DFT results

When Pt2Mo-type MoNi₂ is calculated with r²SCAN, the volume is 12.0 Å³ per atom.
When Ga3AsS3 (P63mc) is calculated with r2SCAN+rVV10, the bulk modulus is 53 GPa.
When IrTe2 (C2/m) is calculated with vdW-DF-cx, the energy of formation is -0.26 eV per atom.
When triclinic NaBiSnB₁₂C₇N₁₂H₁₆ (P1, #1) is calculated with r2SCAN+rVV10, the density is 2.50 g/cm³, the energy above competing phases is 34 meV/atom and the cohesive energy is 5.38 eV/atom.
We ran r2SCAN+U on monoclinic Tl₂CuAsO₄ (P2₁/c, #14) and found that its density is 6.85 g/cm³ and its energy above competing phases is 45 meV/atom.
When monoclinic SrW₂O₆ (C2/m, #12) is calculated with r2SCAN+U, the lowest optical vibration at Γ is 88 cm⁻¹.
When cubic scandium monotelluride (Fm3̄m, #225) is calculated with r²SCAN, the net moment is 0.00 μB per atom.
We ran r²SCAN on orthorhombic Pb₃Sn₂ (Cmcm, #63) and found that its net moment is 0.00 μB per atom.
We ran HSE06 with spin-orbit coupling on orthorhombic silicon monoselenide (Cmcm, #63) and found that its narrowing of HSE06's band gap by spin-orbit coupling is 0.00 eV.
We ran r²SCAN on the (415̄0) surface of rhombohedral barium hexafluorohafnate (R3̄, #148) and found that its surface energy is 0.34 J/m².
When rhombohedral Hg₂W₃MoSe₆S₂ (R3̄m, #166) is calculated with strained cells' stresses (r2SCAN+rVV10), the longitudinal modulus, as AMSET was given it is 83 GPa.
We ran r²SCAN on the (100) surface of orthorhombic copper germanium selenide (Pnma, #62) and found that its work function is 5.36 eV.